| Crystal | Space group | Case | Method | Remark | Result |
|---|---|---|---|---|---|
| wurtzite beryllium oxide | No. 186 | hydrogen incorporated on the oxygen sublattice, q = -1, H relaxed into a vacancy–H_i-like complex, phonon–electron scattering omitted, n_def = 1 × 10^20 cm^-3, directional avg. | HSE06 (partly with r2SCAN force constants) + T-matrix and Boltzmann transport | the same calculation in r2SCAN missed its lab check on dopants that give free carriers; the defect's scattering is probably a little low | κL reduction at 300 K 56 %; defect-induced thermal resistivity at 300 K 3.4 m K/kW |
| alpha-Al2O3 | R-3c | vacancy on O's site, charge +2, no free-carrier scattering, 1e20 defects/cm³, averaged over directions | r2SCAN + T-matrix and Boltzmann transport | this method missed its lab check on dopants that give free carriers; the defect's scattering is probably a little low; a lower structure may have been missed; this charge state may not be the stable one | κL reduction at 300 K 17 %; defect-induced thermal resistivity at 300 K 5.2 m K/kW |
| beta-silicon carbide | - | palladium incorporated on the carbon sublattice, defect charge +2, concentration 1e20 cm⁻³, carrier-phonon scattering not included | PBEsol (partly with r2SCAN force constants) + T-matrix and Boltzmann transport | the same calculation in r2SCAN missed its lab check on dopants that give free carriers; the defect's scattering is probably a little low; may not be converged in the phonon mesh; from a small supercell, whose images affect the defect strongly | κL reduction at 300 K 61 %; defect-induced thermal resistivity at 300 K 3.3 m K/kW |
| MgO | Fm-3m | P on O's site, neutral, 1 unpaired electron, 1e20 defects/cm³ | r2SCAN + T-matrix and Boltzmann transport | this method missed its lab check; leaves out scattering by the defect's spin or reorientation; the change in the bonds probably reaches beyond the atoms calculated | κL reduction at 300 K 38 %; defect-induced thermal resistivity at 300 K 11 m K/kW |
| germanium (Ge) | - | nickel in an interstitial position, neutral charge state, defect density 1×10²⁰ cm⁻³ | HSE06 (partly with r2SCAN force constants) + T-matrix and Boltzmann transport | the same calculation in r2SCAN missed its lab check; rough, as an atom is too loosely held to be harmonic | κL reduction at 300 K 30 %; defect-induced thermal resistivity at 300 K 6.4 m K/kW |
| bixbyite indium oxide | - | phosphorus incorporated on the oxygen sublattice, 1E20 defects/cm3 of charge +1, P relaxes away from the ideal site, phonon scattering by carriers not included | HSE06 (partly with r2SCAN force constants) + T-matrix and Boltzmann transport | the same calculation in r2SCAN missed its lab check on dopants that give free carriers; the defect's scattering is probably a little low | κL reduction at 300 K 20 %; defect-induced thermal resistivity at 300 K 20 m K/kW |
| C | Fd-3m | interstitial Si, neutral, 2 unpaired electrons, 1e20 defects/cm³ | r2SCAN + T-matrix and Boltzmann transport | this method missed its lab check; leaves out scattering by the defect's spin or reorientation | κL reduction at 300 K 77 %; defect-induced thermal resistivity at 300 K 1.5 m K/kW |
| β-Si3N4 | P63/m | interstitial H, charge -1, no free-carrier scattering, 1e20 defects/cm³, averaged over directions | HSE06 (partly with r2SCAN force constants) + T-matrix and Boltzmann transport | the same calculation in r2SCAN missed its lab check on dopants that give free carriers; the defect's scattering is probably a little low; this method makes the pure crystal's conductivity far too high; a defect's relative effect may be much too large | κL reduction at 300 K 31 % |
| zinc-blende AlP | F-43m | Ti on Al's site, charge +1, no free-carrier scattering, 1e20 defects/cm³ | HSE06 (partly with r2SCAN force constants) + T-matrix and Boltzmann transport | the same calculation in r2SCAN missed its lab check on dopants that give free carriers; the defect's scattering is probably a little low | κL reduction at 300 K 43 %; defect-induced thermal resistivity at 300 K 7.3 m K/kW |
| indium gallium zinc oxide (ZnInGaO4) | No. 160 | tin incorporated on the zinc sublattice, ordered cell, q = +2, no phonon-electron scattering, n_def = 1e20 cm⁻³, isotropic average | r2SCAN + T-matrix and Boltzmann transport | this method missed its lab check on dopants that give free carriers; the defect's scattering is probably a little low; the real, disordered material conducts heat much less well; probably a little high, from the phonon mesh | κL reduction at 300 K 13 %; defect-induced thermal resistivity at 300 K 5.9 m K/kW |
| zinc-blende GeSi | - | zinc incorporated on the germanium sublattice, modeled as ordered, q = -2 defects at 1E20/cm³, no phonon scattering by electrons or holes | HSE06 (partly with r2SCAN force constants) + T-matrix and Boltzmann transport | the same calculation in r2SCAN missed its lab check on dopants that give free carriers; the real, disordered material conducts heat much less well | κL reduction at 300 K 35 %; defect-induced thermal resistivity at 300 K 4.1 m K/kW |
| silicon (Si) | - | substitutional iron, defect charge -1, spin moment 1 μB, 1×10²⁰ defects per cm³, phonon-electron scattering not included | r2SCAN + T-matrix and Boltzmann transport | this method missed its lab check on dopants that give free carriers; leaves out scattering by the defect's spin or reorientation; rough, as its electronic state depends on the k-points | κL reduction at 300 K 75 %; defect-induced thermal resistivity at 300 K 18 m K/kW |